Task: estimate the DFT (r2SCAN) result for a (210) slab of Co2SiP [P21/c] (spin-paired calculation).
Answer: workfunction 4.96 eV

Task: estimate the r²SCAN+rVV10 result for a (110) slab of Sc3MgN [Pm-3m].
Answer: workfunction 3.62 eV

Q: What does r²SCAN+rVV10 give for a (01-14) slab of Ba6AgS5 [P-3m1]?
A: The workfunction is 2.02 eV.

Q: What does DFT (r2SCAN) give for a (012) slab of MnRhB2 [P21/c]?
A: The workfunction is 4.92 eV.

Task: estimate the DFT (r2SCAN) result for a (001) slab of BaNi2P4 [Fddd] (spin-paired calculation).
Answer: workfunction 2.76 eV

Q: What does r²SCAN+rVV10 give for a (021) slab of HoErB8 [Cmmm]?
A: The workfunction is 3.33 eV.

In experiments on ScB2 (P6/mmm), the work function is 2.9 eV (Richardson constant 4.6, thermionic emission).
Task: estimate the DFT (r2SCAN) result for a (101) slab of ScB2 [I41/amd].
Answer: workfunction 2.51 eV

Task: estimate the DFT (r2SCAN) result for a (110) slab of Pd7Al [Fm-3m].
Answer: workfunction 4.73 eV

Q: What does DFT (r2SCAN) give for the (101) surface of Nb4Fe5Ni2Si [C2/m]?
A: The workfunction is 3.95 eV.

Q: What does r²SCAN+rVV10 give for the (0001) surface of Bi2SeCl [R-3m]?
A: The workfunction is 5.15 eV.

Task: estimate the DFT (r2SCAN) result for a (123) slab of Ni3Ru2Al6 [Immm] (spin-paired calculation).
Answer: workfunction 4.80 eV

Task: estimate the DFT (r2SCAN) result for a (012) slab of NiPd3Si4 [P21/m] (spin-paired calculation).
Answer: workfunction 4.79 eV

Task: estimate the DFT (r2SCAN) result for a (11-1) slab of ZrW2O6 [P21/c].
Answer: workfunction 4.91 eV

Task: estimate the DFT (r2SCAN) result for a (0001) slab of GaZr2CS2 [P-3m1].
Answer: workfunction 4.27 eV

Q: What does DFT (r2SCAN) give for a (11-20) slab of BaRu2Al9 [P6/mmm]?
A: The workfunction is 3.92 eV.

Q: What does r²SCAN+rVV10 give for a (0001) slab of Ni3GeTe2 [P63/mmc] (spin-paired calculation)?
A: The workfunction is 4.41 eV.

Q: What does DFT (r2SCAN) give for a (021) slab of Cu4Se5S [Pmmn]?
A: The workfunction is 5.28 eV.

Task: estimate the DFT (r2SCAN) result for a (10-11) slab of LaNi4B [P6/mmm] (spin-paired calculation).
Answer: workfunction 3.37 eV

Q: What does DFT (PBEsol) give for a (201) slab of La2BC [C2/m]?
A: The workfunction is 2.69 eV.

Task: estimate the DFT (r2SCAN) result for a (130) slab of Ta3GaN [Cmcm].
Answer: workfunction 4.23 eV

Q: What does DFT (r2SCAN) give for a (210) slab of ScMo3 [Fm-3m]?
A: The workfunction is 3.50 eV.

Task: estimate the DFT-LDA result for a (311) slab of HoErOsB6 [Pbam].
Answer: workfunction 4.22 eV

Task: estimate the DFT (r2SCAN) result for a (010) slab of CsZr4Si4Te4 [Cmmm].
Answer: workfunction 0.96 eV

Q: What does DFT (r2SCAN) give for the (11-2) surface of Ni7PdSi8 [P-1] (no spin)?
A: The workfunction is 5.08 eV.